| Crystal | Case | Functional | Remark | Segregation energy from its most stable site in bulk Rh (negative if bound) (most stable site) [eV] |
|---|---|---|---|---|
| Mg at the Σ3 (112)[1-10] symmetric tilt grain boundary in fcc Rh | 1.41 solute atoms per nm² | RPBE | the same calculation in r2SCAN missed its lab check | -0.20 |